Computed values

SrCa3SiGeO8 (C2) | vdW-DF-cx (remark: doubtful: it includes the strain energy of another functional's geometry) | enthalpy of mixing ΔH_mix from the F222 end members Sr4SiGeO8 and Ca4SiGeO8: 3.400 meV/atom